Computed values

At the MACE-MPA-0 (machine-learned potential) level, TiSnBa2O6 (Fm-3m) shows a relative total energy (P4/mmm phase taken as zero) of -7.96 meV atom⁻¹. At the r2SCAN level, In3Sc5 (Cmmm) (remark: doubtful: it includes the strain energy of another functional's geometry) shows a relative total energy (P4/mmm phase taken as zero) of -10.00 meV atom⁻¹. According to HSE06, SnCoAu2 (Fm-3m) (remark: not the ground state; doubtful: it includes the strain energy of another functional's geometry) has a relative total energy (P4/mmm phase taken as zero) of -53.86 meV atom⁻¹. At the HSE06 level, AgY2Mg (Fm-3m) (remark: doubtful: it includes the strain energy of another functional's geometry) shows a relative total energy (P4/mmm phase taken as zero) of 47.23 meV atom⁻¹. According to MS-B86bl, AuPd2V (Cmcm) (remark: not the ground state; doubtful: it includes the strain energy of another functional's geometry) has a relative total energy (P4/mmm phase taken as zero) of -26.03 meV atom⁻¹.